Crystal, Case, Theory, Remark, Result
Si-C bond-breaking step in wet etching of low-k SiCOH (modeled by the Si(OH)3-CH3 cluster) by HF in water, "6 additional explicit water molecules, 1 M etchant, associative mechanism", ωB97M-V/C-PCM//B3LYP-D4, this method missed its lab check; the change with temperature is unreliable, "log10 of the Eyring rate per bond in s⁻¹ (80 °C, 1 mol/L of etchant) -14.5"
H3PO4-mediated hydrolytic scission of the Si–O bond in aqueous Si(OH)3-OHf(OH)3 (a molecular model of hafnium silicate), "3 additional explicit water molecules, 1 M etchant, associative mechanism", ωB97M-V/SMD//B3LYP-D4, "this method missed its lab check; the change with temperature is unreliable; the metal has fewer neighbors than in many solids, so may react far more easily than its film; the metal may hold too few waters; forms with a further bridge, which can be much lower, were left out", "log10 of the Eyring rate per bond in s⁻¹ (80 °C, 1 mol/L of etchant) 0.4; log10 of the Eyring rate per bond in s⁻¹ (160 °C, 1 mol/L of etchant) 2.4"
the aqueous cleavage of the In-N bond of In(OH)F(H2O)-NHIn(OH)2(H2O) (a cluster model of InN) by acid hydrolysis with H3O⁺, "3 further explicit waters, etchant at 1 mol/L, hydrolysis", ωB97M-V/SMD//B3LYP-D4, "this method missed its lab check; the change with temperature is unreliable; the metal has fewer neighbors than in many solids, so may react far more easily than its film; the metal may hold too few waters; ωB97M-V's barriers on metals are below measured ones; forms with a further bridge, which can be much lower, were left out", "log10 of the Eyring rate per bond in s⁻¹ (80 °C, 1 mol/L of etchant) 0.9; log10 of the Eyring rate per bond in s⁻¹ (160 °C, 1 mol/L of etchant) 2.9"
the aqueous cleavage of the Cd-Te bond of Cd(OH)(H2O)2-TeH (a cluster model of CdTe) by OH⁻, "3 further explicit waters, etchant at 1 mol/L, hydrolysis", ωB97M-V/C-PCM//B3LYP-D4, "this method missed its lab check; the change with temperature is unreliable; the metal has fewer neighbors than in many solids, so may react far more easily than its film; the metal may hold too few waters; ωB97M-V's barriers on metals are below measured ones", "log10 of the Eyring rate per bond in s⁻¹ (80 °C, 1 mol/L of etchant) 2.8"
the aqueous cleavage of the Ga-O bond of Ga(OH)2(H2O)-OGa(OH)2(H2O) (a cluster model of Ga2O3) by acid hydrolysis with H3O⁺, "3 further explicit waters, etchant at 1 mol/L, hydrolysis", ωB97M-V/C-PCM//B3LYP-D4, "this method missed its lab check; the change with temperature is unreliable; the metal has fewer neighbors than in many solids, so may react far more easily than its film; the metal may hold too few waters; ωB97M-V's barriers on metals are below measured ones; forms with a further bridge, which can be much lower, were left out", "log10 of the Eyring rate per bond in s⁻¹ (80 °C, 1 mol/L of etchant) 4.9; log10 of the Eyring rate per bond in s⁻¹ (160 °C, 1 mol/L of etchant) 6.2"
"aqueous oxidation of the Si-Ge bond of Si(OH)-Ge at a corner of a ten-atom cage cut from silicon and capped with H, as on a (111) face, with Si elsewhere (a cluster model of SiGe) by peracetic acid", "3 additional explicit water molecules, 1 M etchant, stepwise oxidation", PBE0-D3(BJ)/SMD//B3LYP-D4, this method missed its lab check; the change with temperature is unreliable; ωB97M-V's barriers for Ge and SiGe are far above those from measured etch rates, "log10 of the Eyring rate per bond in s⁻¹ (80 °C, 1 mol/L of etchant) -0.8"
"cleavage of the Si–O bond in Si(CH3)F2-OSiH3, a molecular model of low-k organosilicate glass, by the OH⁻ ion in water", "3 additional explicit water molecules, 1 M etchant, associative mechanism", LC-ωPBE-D3(BJ)/SMD//B3LYP-D4, this method missed its lab check; the change with temperature is unreliable, "log10 of the Eyring rate per bond in s⁻¹ (80 °C, 1 mol/L of etchant) 4.7"
aqueous cleavage of the Si-C bond of Si(OH)2F-CH2SiH3 (a cluster model of SiC or SiCO) by water (helped by ethylenediamine), "3 additional explicit water molecules, 1 M etchant, associative mechanism", r2SCAN-D4/SMD//B3LYP-D4, this method missed its lab check; the change with temperature is unreliable, "log10 of the Eyring rate per bond in s⁻¹ (80 °C, 1 mol/L of etchant) -4.5"
oxidation of the Si–Ge bond in Si(OH)3-GeH3 (a cluster model of SiGe) by aqueous H2O2 in the presence of HF, "3 additional explicit water molecules, 1 M preassociated etchant, stepwise oxidation", PBE0-D3(BJ)/SMD//B3LYP-D4, this method missed its lab check; the change with temperature is unreliable; ωB97M-V's barriers for Ge and SiGe are far above those from measured etch rates, "log10 of the Eyring rate per bond in s⁻¹ (80 °C, 1 mol/L of preassociated etchant) -0.7"
"Si–H bond of SiH2(GeH3)–H, a SiGe cluster model, cleaved by HF2⁻ with NH4⁺ in water", "3 more waters included explicitly, 1 mol dm⁻³ etchant with its components already associated, proceeds associatively", r2SCAN-D4/SMD//B3LYP-D4, this method missed its lab check; the change with temperature is unreliable, "log10 of the Eyring rate per bond in s⁻¹ (80 °C, 1 mol/L of preassociated etchant) 1.1"
scission of the Si-N bond of Si(NH2)(OH)2-N(SiH3)2 (a Si3N4 model cluster) by H2F3⁻ in aqueous solution, "3 additional explicit water molecules, 1 M etchant, associative mechanism", ωB97M-V/C-PCM//B3LYP-D4, "this method missed its lab check; the change with temperature is unreliable; probably overstates the barrier, as another protonated group would leave first; ωB97M-V's Si-N barriers are far below those from measured etch rates", "log10 of the Eyring rate per bond in s⁻¹ (80 °C, 1 mol/L of etchant) 7.1"
HF-induced cleavage of the Si-C bond of SiF3-C6H5 in water (cluster model of an as-deposited or plasma-treated low-k film), "3 additional explicit water molecules, 1 M etchant, associative mechanism", PBE0-D3(BJ)/SMD//B3LYP-D4, this method missed its lab check; the change with temperature is unreliable, "log10 of the Eyring rate per bond in s⁻¹ (80 °C, 1 mol/L of etchant) -4.9"
wet-etch reaction in which aqueous HF2⁻ breaks the Ge-Ge bond of germanium modeled as a GeH2(GeH3)-GeH3 cluster, "no-adduct direct mechanism, +1 explicit H2O, 1 M etchant", ωB97M-V/C-PCM//B3LYP-D4, this method missed its lab check; the change with temperature is unreliable; a lower path may exist; with so few waters the barrier may be far off; ωB97M-V's barriers for Ge and SiGe are far above those from measured etch rates, "log10 of the Eyring rate per bond in s⁻¹ (80 °C, 1 mol/L of etchant) -10.1"
the aqueous cleavage of the Sn-O bond of Sn(OH)F2-OSn(OH)3 (a cluster model of SnO2) by HF, "3 further explicit waters, etchant at 1 mol/L, a path on which the metal first binds the new group", r2SCAN-D4/SMD//B3LYP-D4, "this method missed its lab check; the change with temperature is unreliable; the metal has fewer neighbors than in many solids, so may react far more easily than its film; the metal may hold too few waters; ωB97M-V's barriers on metals are below measured ones; forms with a further bridge, which can be much lower, were left out", "log10 of the Eyring rate per bond in s⁻¹ (80 °C, 1 mol/L of etchant) 3.1"
wet chemical oxidation of the Si-Si bond in silicon (cluster model SiH2(SiH3)-SiH3) by aqueous HO2⁻, "1 further explicit water, etchant at 1 mol/L, multistep oxidation", DLPNO-CCSD(T)/CBS//B3LYP-D4 plus ωB97M-V/SMD solvation, this method missed its lab check; the change with temperature is unreliable; with so few waters the barrier may be far off, "log10 of the Eyring rate per bond in s⁻¹ (80 °C, 1 mol/L of etchant) 6.9"
the aqueous cleavage of the Si-O bond of Si(OH)3-OSO2OH (a cluster model of SiO2 in sulfuric acid) by OH⁻ with N(CH3)4⁺, "3 further explicit waters, etchant at 1 mol/L, its parts already together, associative path", LC-ωPBE-D3(BJ)/SMD//B3LYP-D4, "this method missed its lab check; the change with temperature is unreliable; rough, as its top isn't a saddle", "log10 of the Eyring rate per bond in s⁻¹ (80 °C, 1 mol/L of preassociated etchant) 6.4"